First-principles data

At the SevenNet-0 (machine-learned potential) level, MoFeB$_{2}$ [Amm2] shows a lowest zone-center optical phonon frequency (negative if imaginary) of 137.9 1/cm.